r2SCAN+D3(BJ) predicts that triclinic Cu2GaAlSeS3 (P1) (remark: doubtful: it includes the strain energy of another functional's geometry) has a mixing enthalpy with respect to I-4 Cu2GaAlSe4 and I-4 Cu2GaAlS4 of 4.619 meV/atom.